Calculated properties

optB86b-vdW gives the F_P defect in MoP (space group #187) (25% F) a density of states within about 0.4 eV of the Fermi level of 0.537 states/eV per atom.
r2SCAN+D3(BJ) gives Ga substituting for Al in CaCu2Al2 (space group I4/mmm) (1 in 10) a density of states within about 0.4 eV of the Fermi level of 0.457 states/eV per atom.
r2SCAN predicts that a neutral Au-on-P antisite in SrAuP (space group Pmmm) (24-atom cell) has a density of states within about 0.4 eV of the Fermi level of 0.248 states/eV per atom.
r2SCAN predicts that the Zn_In defect in Mg₃RhIn₃ (space group #194) (1 in 12) has a density of states within about 0.4 eV of the Fermi level of 0.347 states/eV per atom.